## Ir(111) (clean surface), surface Ir atom (bonded to 9 Ir, and to O of the adsorbate; 0.1 Å above the adsorbate-free surface's top heavy atom; one of 2 alike) beside the adsorbed product of the step H2O → OH* + H* (H2O dissociates at a bond to H), adsorbed at an areal density of 0.98/nm²
r2SCAN on r2SCAN+rVV10 geometries results
remark: the product may have lower forms
ground-state Bader charge of Ir: 0.15 e
Bader charge on Ir in the core-hole state, including the charge of the hole: -0.01 e